Within r2SCAN+D3(BJ), monoclinic InScY4N6 (Pm) (remark: doubtful: it includes the strain energy of another functional's geometry) is found to have a Sc5InN6–Y5InN6 mixing energy (P2/m endmembers as reference) of 32.22 meV per atom.